Simulation summary

* Ti5MnIr6 [P2/m], Hf substituting for Ti (next to 8 Ir and 4 Ti), 1 in 10: DFT (PBEsol) (remark: not the ground state) density of states within about 0.4 eV of the Fermi level 0.766 states/eV per atom, spin polarisation near the Fermi level -7.46 %, net spin moment of the cell 6.614 μB, largest spin moment on one atom 3.238 μB
* PtTeSe4 [C2/m], sheet, 2 layers: r2SCAN+D3(BJ) calculated smallest direct gap 0.387 eV
* Hf₂MoSi₂ [P4/mbm, #127]: r2SCAN meta-GGA density of states within about 0.4 eV of the Fermi level 0.324 states/eV per atom, shear modulus (Hill average) 118.7 GPa, Young's modulus (Hill average) 292.7 GPa, elastic constant C11 327.4 GPa, elastic constant C12 137.6 GPa, elastic constant C13 111.7 GPa
* (0001) Fe₄CoGa₂ surface [R3̄m, #166], 11.6 Å thick: PBEsol+DMFT largest lasting moment of a d shell in the paramagnet 2.555 μB, largest instantaneous moment of a d shell 2.755 μB
* (100) V-phase Sc₂AlSi₂ surface, 19.6 Å thick: DFT-LDA calculated band gap 0.00 eV
* chalcopyrite CdSnAs₂, Zn-for-Cd substitution, sublattice concentration 1/8: HSE06 hybrid DFT calculated widest gap near the Fermi level 0.228 eV, calculated gap between filled and empty levels 0.228 eV [expt.: undoped CdSnAs2 (chalcopyrite, I-42d): band gap 0.26 eV (298 K)]
* (112̄0) HfTi₂C₂N surface [P3m1, #156], 4.7 Å thick: HSE06 hybrid DFT calculated band gap 0.00 eV
* (112̄0) HfN surface [P6₃/mmc, #194], 4.7 Å thick: HSE06 hybrid DFT (remark: doubtful: it includes the strain energy of another functional's geometry) surface energy 2.63 J/m²
* (010) NbCoGe surface [Pnma, #62], 7.4 Å thick: DFT (PBEsol) calculated band gap 0.00 eV
* Bi3AsSe2 [C2/c], (010) surface, 13.8 Å film: PET-OMat-S (machine-learned potential) surface energy 0.23 J/m²
* ZrP₂O₆F₂, neutral O vacancy in a sheet, supercell size: 33 atoms, reference: pure elements: DFT (PBEsol) formation energy 4.46 eV
* MgCd₄S₃Se₂ [R3m, #160]: PET-MAD-S 1.6 (machine-learned potential) volume 26.1 Å³ per atom
* ZnSiSb2 [I-42d], (110) surface, 12.8 Å film: r2SCAN meta-GGA mean distance to the nearest neighbour 2.580 Å, distance between the film's outermost nuclei 11.62 Å, shortest distance between two atoms 2.485 Å
* (110) CuMoO₄ surface [Cmcm, #63], 14.4 Å thick: r2SCAN meta-GGA net magnetic moment 0.28 μB per atom
* (112̄0) ScPbIO₆ surface [P312, #149], 10.7 Å thick: DFT (PBEsol) surface energy 0.99 J/m²
* alpha-Cr, substitutional Re, sublattice concentration 1/32: r2SCAN meta-GGA (remark: doubtful: the cells may be in different spin or electronic states, so their differences needn't come from the stated change) mean distance from the doped site to its 8 nearest neighbours 2.563 Å
* ZrPd₂P₂ [P3̄m1, #164], neutral P-on-Pd antisite, supercell size: 30 atoms, reference: pure elements: vdW-DF2 (remark: doubtful: it includes the strain energy of another functional's geometry) formation energy 1.92 eV
* Ca2LaSbO6 [P21/c], (001) surface, 12.3 Å film: DFT (PBEsol) (remark: doubtful: the cells may differ in a second way, such as a distortion that only some of them made, so their differences needn't come from the stated change) electron affinity 1.60 eV
* ErAg₂In [Fm3̄m, #225]: DFT (PBEsol) density of states within about 0.2 eV of the Fermi level 2.219 states/eV per atom, spin polarisation near the Fermi level -80.49 %, largest spin moment on one atom 2.535 μB
* HgZnC₄N₄S₄ [P1, #1], Te-for-S substitution, sublattice concentration 1/8: vdW-DF3-opt1 (remark: doubtful: it relaxed to a cell whose proportions differ from the given one's by over 8%) substitution energy 1.00 eV
* kesterite-type Cu₂ZnGeTe₄, P-for-Cu substitution (site 2 of 2), with 25% phosphorus: r2SCAN+D3(BJ)-ATM+SOC calculated gap between filled and empty levels 0.000 eV
* FeRh5Ga4 [P4/mmm]: BEEF-vdW (remark: doubtful: it includes the strain energy of another functional's geometry) formation energy -0.55 eV per atom
* Ga₄Al₃P₇ [Imm2, #44], In-for-Ga substitution (site 2 of 2), sublattice concentration 1/8: DD-RSH-CAM+SOC calculated widest gap near the Fermi level 2.223 eV, calculated gap between filled and empty levels 2.223 eV
* (110) MgTi₂Nb surface [P4/mmm, #123], 7.0 Å thick: optB88-vdW density of states within about 0.2 eV of the Fermi level 1.512 states/eV per atom